According to GGA-PBEsol, tin as a solute on the (110) face of cubic Mo (Im-3m) (unreconstructed, with the step along [1-11], on the vicinal (5 4 -1) surface with terraces 11.5 Å wide, one Sn per 8.1 Å of step, with Sn in place of a top-layer Mo atom in the terrace's middle) (remark: converged only to about 0.04 eV) has a change in the work function from the clean surface's of -0.03 eV.
According to LAK ΔSCF on r2SCAN geometries, an O atom (neighbours Ga at 1.85 Å (which has 4 O), Zn at 2.00 Å (4 O), In at 2.06 Å (4 O); 2.88 Å from the defect) at interstitial H (charge -1; as H on metal; nearest metals Zn at 1.7 Å, In at 1.9 Å, Ga at 3.1 Å, Ga at 3.4 Å and Zn at 3.4 Å) in amorphous InGaZnO4 of low density (5.53 g/cm³) (remark: not checked against measurements; a learned potential made the glass; usually not the lowest form at this charge; without the cell's charged background, about 0.2 eV higher per unit of positive charge) has a core-level O 1s binding-energy shift (relative to its element's mean in the defect-free film) of -0.49 eV.
At the RPBE level, monoclinic gallium oxide (Ga2O3) (C2/m) (β-gallia-type structure, axes b < c < a, β = 104°, in tension along [10-1], other stresses relaxed) shows a true tensile stress (at 8.8% tensile strain) of 7.85 GPa.
At the transition-state theory on rev-vdW-DF2//r2SCAN+rVV10 level, acetic acid adsorbed on bare C54-TiSi2(001) (1.57 nm² cell, gas at 10 Pa) (remark: not checked against measurements; includes a rearrangement of the surface; the slab has a lower form) shows a log10 of the equilibrium fractional coverage by the intact molecule, ignoring reactions (250 °C) of 0.0.
At the B2GP-PLYP-D3(BJ)//ωB97X-D3(BJ) level, gaseous CrF5 (name: chromium pentafluoride) (remark: not checked against measurements; a ground state's spin is unsure) shows an adiabatic ionization energy (the cation is in loosely held pieces) of 12.97 eV.
According to LAK on r2SCAN geometries, amorphous indium gallium zinc oxide with an atomic ratio of In:Ga:Zn = 5:1:3 (defect-free) (remark: such values missed their lab check; a learned potential made the glass) has a mean size of the quadrupole coupling C_Q of ⁶⁷Zn (highest of 4 quenched samples) of 22.3 MHz, a scatter (1σ) of the mean size of the quadrupole coupling C_Q of ⁶⁷Zn (over 4 quenched samples) of 1.1 MHz, a mean size of the quadrupole coupling C_Q of ⁷¹Ga (mean over 4 quenched samples) of 15.2 MHz, a mean size of the quadrupole coupling C_Q of ⁷¹Ga (lowest of 4 quenched samples) of 14.4 MHz, a mean size of the quadrupole coupling C_Q of ⁷¹Ga (highest of 4 quenched samples) of 16.8 MHz and a scatter (1σ) of the mean size of the quadrupole coupling C_Q of ⁷¹Ga (over 4 quenched samples) of 1.1 MHz.
At the r2SCAN+rVV10//rev-vdW-DF2 level, the reaction cyclo[C(CH3)(O)CHCHCHCH]* → (MeCp)* + O* on Rh(111) (remark: the same calculation in rev-vdW-DF2 missed its lab check; the slab's lower magnetic state isn't used) shows an activation barrier from the adsorbed reactant of 0.45 eV.
At the LDA level, the perovskite compound CaZrO3 ((111) film at 0% biaxial strain, space group P21/c, pseudocubic axes a ≤ b ≤ c, single domain at 0 K and fixed strain) (remark: not checked against measurements) shows a mean static permittivity of 38.2, a static permittivity normal to the film of 38.1, a static permittivity along a of 55.7, a static permittivity along b of 29.5 and a static permittivity along c of 29.5.
At the r2SCAN+rVV10 level, the band of the bend of GeH bonded to Ge and two Si (mixed with the bend of GeH bonded to two Ge and Si; 4 modes per cell) on hydrogen-terminated Si0.5Ge0.5(100) (2×1 reconstruction, one hydrogen atom at each end of every dimer) (1.2 nm² cell) (remark: one random arrangement of the alloy) shows a harmonic wavenumber (intensity-weighted mean) of 556 cm-1 and a harmonic wavenumber with D in place of H of 398 cm-1.
At the CCSD(T)//ωB97X-D3(BJ) level, the gas-phase dissociative ionization e⁻ + AuMe(NH3) → AuMe⁺ + NH3 + 2 e⁻ (remark: not checked against measurements) shows a thermochemical threshold energy at 0 K of 10.72 eV.
According to HSE, the B_Si–B_Si pair in 4H-SiC (4H polytype, charge -1, spin 1/2, on the hexagonal site of Si and the hexagonal site of Si, about C1 symmetry, nucleus: C with 1 B at 1.67 Å and 2 Si at 1.87 Å, with the most spin) has a principal ¹³C hyperfine value (smallest in size) of 15.8 MHz, a principal ¹³C hyperfine value (middle in size) of 16.4 MHz, a principal ¹³C hyperfine value (largest in size) of 176 MHz and a core-polarization part of the isotropic ¹³C hyperfine coupling of -61.5 MHz.
According to B2GP-PLYP-D3(BJ)//ωB97X-D3(BJ), gaseous Ti(OH)⁺ (triplet, cation of: hydroxotitanium) (remark: the singlet is spin-contaminated, so the true gap is probably about twice this) has an electronic energy of the singlet relative to the triplet of 0.30 eV.
At the RPBE//rev-vdW-DF2 level, breakdown of CNH already adsorbed on Al-terminated Al3Ti(110) into NH* and adsorbed C (remark: not checked against measurements) shows a reaction energy (each species adsorbed separately) of -0.69 eV.
At the PBEsol on r2SCAN+rVV10 geometries level, a vacuum-separated HfO2 (010) slab containing 6 cation planes and constructed from the non-centrosymmetric orthorhombic structure (space group Pca2_1) (polar axis c, with 1 H2O taken up on each face per 26 Å² cell) (remark: not checked against measurements) shows an energy relative to the bulk monoclinic (P21/c) phase and free H2O at 0 K of 264.8 meV per cation and an energy of the crystal that it was cut from relative to the bulk monoclinic (P21/c) phase of 60.0 meV per cation.
According to r2SCAN molecular dynamics, one impact of a neutral 25 eV Ar atom on Br-Si(100)(2×1) with one Si-Br bond on each dimer atom (incident along the normal, on a line that passes 0.53 Å from Si 2.5 Å below the top and 1.39 Å from Si 3.8 Å below the top, slab at 0 K, depths below the host's highest atom, negative above it) (remark: one trajectory, not a mean) has a kinetic energy of the slab (at 37.9 fs) of 0.74 eV, a kinetic energy of the slab (at 44.1 fs) of 0.86 eV, a kinetic energy of the slab (at 64.2 fs) of 5.45 eV, a kinetic energy of the slab (at 86.2 fs) of 13.19 eV, a kinetic energy of the slab (at 239.2 fs) of 7.65 eV and a kinetic energy of the slab (at 356.8 fs) of 5.33 eV.
At the PBE0-D3(BJ)//ωB97X-D3(BJ) level, TaBr5 + SiH2Cl2 → TaHBr4 + SiHBrCl2 (gas-phase ligand exchange) (remark: not checked against measurements) shows a reaction enthalpy at 298 K of 26.1 kJ/mol.
At the PBEsol on r2SCAN+rVV10 geometries level, NaCl-type MgO ((001) film at +2% biaxial strain, space group I4/mmm, pseudocubic axes a ≤ b) (remark: not checked against measurements) shows a mean Born effective charge of Mg along a of 1.98 e, a mean Born effective charge of Mg along b of 1.98 e, a mean Born effective charge of Mg along c of 1.95 e, a mean Born effective charge of O along a of -1.98 e, a mean Born effective charge of O along b of -1.98 e and a mean Born effective charge of O along c of -1.95 e.
At the RPBE//rev-vdW-DF2 level, the reaction AlH(CH3)F* → AlH(CH3)* + F* on Al-terminated RuAl(100) shows an activation barrier from the adsorbed reactant of 0.97 eV and an energy of the transition state relative to the gas-phase reactant of -0.81 eV.
At the r2SCAN with HSE06 band edges level, the point defect Ru_Al in rhombohedral LaAlO3 shows a lowest stable charge of -1 e.
According to ωB97M-V//PBE0-D3(BJ), the gas-phase reaction LaMe3 + H2O → LaMe2(OH) + CH4 (remark: not checked against measurements; the reactants first form a complex; the barrier from the reactants' complex may be much higher) has an activation enthalpy at 298 K (one step, from separated reactants) of -79.3 kJ/mol, a Gibbs energy of activation at 298 K and 1 bar (one step, from separated reactants) of -37 kJ/mol, a Gibbs energy of activation at 500 K and 1 bar (one step, from separated reactants) of -8 kJ/mol and a Gibbs energy of activation at 700 K and 1 bar (one step, from separated reactants) of 21 kJ/mol.
According to transition-state theory on r2SCAN+rVV10, the reaction Ta(NMe2)5 → C10H29N5Ta* + H* (by C-H scission; Ta(NMe2)5 = pentakis(dimethylamido)tantalum) at a full inhibitor layer of aniline (bound by aniline → C6H6N* + ½ H2; 1.9 per nm²), less one molecule per cell, on bare (0001) face of ruthenium (1.57 nm² cell, gas at 10 Pa) (remark: not checked against measurements; with estimated vibrations) has a Arrhenius activation energy of the reaction from the adsorbed state (250 °C) of 0.24 eV, a log10 of the prefactor of the reaction from the adsorbed state in s⁻¹ (250 °C) of 9.6, a log10 of the rate constant of the reaction from the adsorbed state in s⁻¹ (250 °C) of 7.2, a log10 of the reverse rate constant in s⁻¹ (250 °C) of 3.3 and a log10 of the reaction probability per collision (250 °C) of -0.4.
At the r2SCAN+rVV10 level, the reaction Cu(hfac)2* → Cu(hfac)2(g) at the added Cu atom (originally bonded to 3 Cu) on (111) surface of copper with one adatom (1.37 nm² cell) (remark: not checked against measurements; a state may be metastable; crowded by its periodic images) shows a desorption energy of the etch product of 2.14 eV.
At the optB88-vdW//rev-vdW-DF2 level, C2* → 2 C* on the Co/Si-terminated CoSi2(110) surface (remark: the same calculation in rev-vdW-DF2 missed its lab check; the surface itself rearranges) shows an activation barrier from the adsorbed reactant of 1.55 eV.
According to r2SCAN ΔSCF on r2SCAN+rVV10 geometries, a Cl atom (in Cl2Si; bonded to Si, and to Ir of the surface) of reacted Si2Cl6 (split into Cl2Si (on Ir and O), Cl3OSi (with O from the slab, on Ir) and Cl (on Ir)) on Ir(111), with a quarter layer of O in fcc hollows (2×2) (coverage 0.98 per nm²) (remark: not checked against measurements; other products may be lower) has a core-level Cl 2p3/2 binding-energy shift (relative to Cl bonded to Si in gaseous Si2Cl6, after adding the adsorbate-free surface's work function) of -1.93 eV, an initial-state part of the Cl 2p3/2 shift (relative to Cl bonded to Si in gaseous Si2Cl6, after adding the adsorbate-free surface's work function) of 0.74 eV and a final-state (screening) part of the Cl 2p3/2 shift (relative to Cl bonded to Si in gaseous Si2Cl6, after adding the adsorbate-free surface's work function) of -2.67 eV.
According to HSE06 ΔSCF on r2SCAN+rVV10 geometries, a surface Si atom (bonded to 3 O, and to C of the adsorbate; 1.0 Å below the adsorbate-free surface's top heavy atom) beside reacted CH2 (turned into CH3O (with OH from the slab, on Si)) on α-SiO2(0001) (quartz) with 9.7 geminal Si–OH groups per nm² (coverage 0.70 per nm²) (remark: its lab check passed, but had no case like this; other products may be lower) has a core-level Si 2p3/2 binding energy (from the vacuum level of the adsorbate-free surface, calibrated to one measured line) of 108.11 eV and a core-level Si 2p3/2 binding-energy shift (relative to the substrate's own line) of -0.62 eV.
According to HSE06-D3(BJ)//r2SCAN+rVV10, the reaction OH* + MeSO3H → O3SMe* + H2O (MeSO3H = methanesulfonic acid) on amorphous Al2O3 with 7.2 OH per nm² (1.11 nm² cell) (remark: not checked against measurements; one patch of a glass that a learned potential made; the slab has a lower form) has a reaction energy (from the separated reactants to the adsorbed products) of -1.78 eV, a reaction energy (from the separated reactants to the separated products) of -0.49 eV and a desorption energy of the gaseous product of 1.29 eV.
According to r2SCAN with a full core hole, an O atom (neighbours Ga at 1.83 Å (which has 4 O), Zn at 1.98 Å (4 O), In at 2.16 Å (5 O), In at 2.57 Å (5 O); 3.87 Å from the defect) at an O vacancy (charge +2; the missing O was bonded to 3 In and 1 Zn; nearest metals Zn at 1.9 Å, In at 2.3 Å, In at 2.4 Å, In at 2.6 Å and In at 3.4 Å) in amorphous indium gallium zinc oxide with an atomic ratio of In:Ga:Zn = 3:1:2 (remark: such values missed their lab check; a learned potential made the glass; includes a lasting rearrangement of the glass) has a shift of the onset of the O K-edge absorption (relative to the same atom without the defect) of -0.25 eV and a shift of the centroid of the O K-edge absorption (relative to the same atom without the defect) of 0.05 eV.
According to r2SCAN+rVV10, the removal of one surface atom as ZrBr4(g) on initially bare ZrO2(-111) (monoclinic phase), 6.8 O/nm² exchanged, 2 Br in for every O out (1.33 nm² cell) (remark: not checked against measurements; a rebuilt layer, which a real surface needn't reach; an upper bound) has a removal energy (at the easiest site found, with any ligands taken from the surface) of 0.90 eV.
At the r²SCAN level, hexagonal gallium nitride (GaN) (P6_3mc) (wurtzite structure, in biaxial tension in (10-10), equal strains in the plane, free along its normal) (remark: not checked against measurements; approximate; only a few wavevectors were tested) shows a true stress at the first instability (an elastic one) of 32.3 GPa and an engineering biaxial strain at the first instability of 12.9 %.
At the HSE level, an O vacancy near the interface of amorphous Al2O3 on amorphous InGaZn4O7 (2.1 Å into the amorphous Al2O3 from interface 2, at a site bonded to 3 Al, Fermi level at the VBM of amorphous InGaZn4O7, against O2 molecules) (remark: one site in one model; a nearby site is lower; a lower state of another sort isn't counted; a lower structure may be missing; not checked against measurements) shows a formation energy (charge +2) of 0.12 eV.
At the B2GP-PLYP-D3(BJ)//ωB97X-D3(BJ) level, gaseous SiH3(dmae) (name: (2-dimethylaminoethoxy)silane) (remark: not checked against measurements) shows a vertical ionization energy of 8.75 eV and an adiabatic ionization energy (the cation is rearranged) of 7.50 eV.
At the TASK on r2SCAN+rVV10 geometries level, a shorted capacitor of wurtzite AlN (0001) between Mo(111) electrodes (8 cation planes thick, bcc Mo strained to fit the film, abrupt single-domain model) (remark: not checked against measurements; an electrode reconstructed) shows an out-of-plane electric field in the film (negative if it opposes the polarization) of -0.1 MV/cm.